1. gas-phase dissociative electron attachment e⁻ + GaCpMe2 → GaCpMe + CH3⁻: r2SCAN-D4//ωB97X-D3(BJ) (remark: not checked against measurements) thermochemical threshold energy at 0 K 3.02 eV
2. the gas-phase reaction Pb(NEt2)4 → Pb(NEt2)3 + NEt2: PBE0-D3(BJ) (remark: not checked against measurements) bond dissociation enthalpy at 298 K 90.8 kJ/mol, reaction entropy at 298 K and 1 bar 220 J/(mol K)
3. a-InZnO (In:Zn = 1:1), Zn atom (bonded to 4 O at 1.87 to 2.05 Å), defect-free, quenched sample 1: DFT-r2SCAN (remark: such values missed their lab check; a learned potential made the glass) quadrupole coupling C_Q of ⁶⁷Zn -21.1 MHz, field-gradient asymmetry η 0.55
4. low-density amorphous structure of InGaZnO4 at 5.53 grams per cubic centimetre, Ga atom (bonded to 4 O; 3.05 Å from the defect) at interstitial H (charge +1; as a hydroxyl; nearest metals Ga at 2.4 Å, Ga at 2.6 Å, Zn at 2.6 Å, Zn at 2.9 Å and Ga at 3.0 Å): LAK on r2SCAN geometries (remark: such values missed their lab check; a learned potential made the glass) quadrupole coupling C_Q of ⁷¹Ga 11.3 MHz
5. H_i near the m-HfO2(001)/a-SiO2 interface, 1.5 Å into the amorphous SiO2 from interface 1, bonded to 1 O at charge +1, bonded to 1 Hf + 1 Si at charge -1: TASK (remark: one site in one model; shallow levels aren't counted) stable charge with the Fermi level at the VBM of monoclinic HfO2 1 e, stable charge with the Fermi level at the CBM of monoclinic HfO2 -1 e
6. initially bare wurtzite-structure ZnO(10-10) in which each of 4.5 O per nm² has been replaced by 2 F, removal of one surface atom as ZnF2(g), 1.34 nm² cell: r2SCAN+rVV10 (remark: not checked against measurements; an upper bound) removal energy (at the easiest site found, with any ligands taken from the surface) 3.78 eV
7. Br adatom on Mo(110) precovered with 6.2 I atoms per nm², 1.12 nm² cell: rev-vdW-DF2 shortest bond from adsorbate Br to surface Mo 2.59 Å
8. tantalum replacing molybdenum at a (112)[1-10] symmetrical tilt boundary in C11b MoSi2, 1.22 solute atoms per nm²: DFT-PBEsol (remark: not checked against measurements) segregation energy from the same sort of site in bulk MoSi2 (negative if bound) (most stable site) -0.70 eV
9. aluminum nitride (space group P6_3mc, #186), ordered alloy with Cd substituting for 1 of 8 Al atoms, wurtzite structure, neutral Al7CdN8 cell of symmetry P3m1, in tension along [0001], other stresses relaxed: DFT-r2SCAN strain energy (at 1% tensile strain) 0.9 meV/atom, strain energy (at 2.5% tensile strain) 5.6 meV/atom, strain energy (at 5% tensile strain) 23.1 meV/atom, strain energy (at 7.5% tensile strain) 53.7 meV/atom, strain energy (at 10% tensile strain) 96.3 meV/atom, strain energy (at 12.5% tensile strain) 148.2 meV/atom
10. amorphous indium gallium zinc oxide (In:Ga:Zn = 3:1:1 in atomic ratio) with interstitial hydrogen, 168-atom sample no. 2: DFT-HSE06 (remark: a learned potential made the glass; not checked against measurements; the RPA puts such levels lower in energy; the trap may ionise in a larger cell) transition level below conduction band (+1/-1, between each charge's most stable site) -0.90 eV
11. β-Si3N4(0001) with 6.0 × 10¹⁴ cm⁻² OH and 6.0 × 10¹⁴ cm⁻² NH, reaction O-H* + Ru(EtCp)(dmpd) → O-Ru(EtCp)* + Hdmpd (Ru(EtCp)(dmpd) = (2,4-dimethylpentadienyl)(ethylcyclopentadienyl)ruthenium), 1.50 nm² cell, gas at 10 Pa: transition-state theory on optB88-vdW//r2SCAN+rVV10 (remark: r2SCAN+rVV10 missed its lab check on sticking probabilities; the slab has a lower form) log10 of the net rate per site in s⁻¹, ignoring competing reactions (150 °C) -5.5, log10 of the net rate per site in s⁻¹, ignoring competing reactions (250 °C) -3.3, log10 of the net rate per site in s⁻¹, ignoring competing reactions (350 °C) -1.9, log10 of the net rate per site in s⁻¹, ignoring competing reactions (450 °C) -1.2
12. aqueous-phase scission of the silicon–nitrogen bond in Si(CH2SiH3)(OH)2-NHSiH3 (a molecular model for SiCN) by HF, 3 further explicit waters, etchant at 1 mol/L, associative path: r2SCAN-D4/SMD//B3LYP-D4 (remark: this method missed its lab check; the change with temperature is unreliable; ωB97M-V's Si-N barriers are far below those from measured etch rates) log10 of the Eyring rate per bond in s⁻¹ (80 °C, 1 mol/L of etchant) 4.3